Simulation summary

compound	space group	case	theory	Bader charge of N (one atom 1.4 Å from the defect's centre) [e]	Bader charge of N (one atom 2.0 Å from the defect's centre) [e]	Bader charge of Al (mean over 4 atoms 2.8 Å from the defect's centre) [e]	Bader charge of N (mean over 2 atoms 2.8 Å from the defect's centre) [e]	Bader charge of N (mean over 2 atoms 3.0 Å from the defect's centre) [e]	Bader charge of N (one atom 3.6 Å from the defect's centre) [e]
wurtzite AlN	P63mc	Li on Al's site next to Y on Al's site, charge -2	r²SCAN	-2.19	-2.35	2.39	-2.29	-2.35	-2.31